ωB97X-D3(BJ) predicts that gaseous SbO2(OH)⁻ (doublet, anion of: hydroxodioxoantimony) has a highest Hirshfeld spin population on one lone O on the central Sb of 0.34 and a Hirshfeld spin population on the hydroxo ligand of 0.05.